gaseous Cr(CO)5(CNMe)⁺, doublet, cation of: pentacarbonyl(methyl isocyanide)chromium by ωB97X-D3(BJ) -> ZPVE 2.439 eV